[PBE] Ge2ZrTiO6 (R3m), -2.4% axial strain in the [0001] direction: total energy per atom referenced to zero strain = 2.694 meV atom⁻¹, axial stress under uniaxial loading (tensile positive) = -2.495 GPa
[r2SCAN] Pb2SnSeTe2 (Imm2), +0.8% biaxial strain in the (010) plane: total energy per atom referenced to zero strain = 0.994 meV atom⁻¹, average in-plane normal stress (+ tensile, − compressive) = 0.632 GPa
[PBE+D3] perovskite ZnKF3 (Pm-3m), +1% axial strain in the [001] direction: total energy per atom referenced to zero strain = 0.372 meV atom⁻¹, axial stress under uniaxial loading (tensile positive) = 0.834 GPa
[EAM (force field)] FeCo5Pt6 (Cmmm), +1.5% biaxial strain in the (001) plane: total energy per atom referenced to zero strain = 5.555 meV atom⁻¹, average in-plane normal stress (+ tensile, − compressive) = 4.644 GPa
[PBEsol] Cs3Cl2Br (Immm), -3.6% uniaxial strain along [100], other dimensions held: total energy per atom referenced to zero strain = 4.475 meV atom⁻¹, axial stress under uniaxial loading (tensile positive) = -0.885 GPa
[PET-MAD-S 1.6 (machine-learned potential)] TaNbC2 (P-6), -1.6% biaxial strain in the (0001) plane: total energy per atom referenced to zero strain = 11.38 meV atom⁻¹, average in-plane normal stress (+ tensile, − compressive) = -9.507 GPa
[PBEsol] Bi5SbS9, 2D form, isotropic in-plane strain of +3%: total energy per atom referenced to zero strain = 13.09 meV atom⁻¹, mean in-plane stress (σ_xx + σ_yy)/2 (negative in compression) = 2.450 N/m
[MACE-MPA-0 (machine-learned potential)] ordered Hf0.5Ti0.5Si (P21/m), under biaxial strain of +1% in the (100) plane: total energy per atom referenced to zero strain = 3.354 meV atom⁻¹, average in-plane normal stress (+ tensile, − compressive) = 3.295 GPa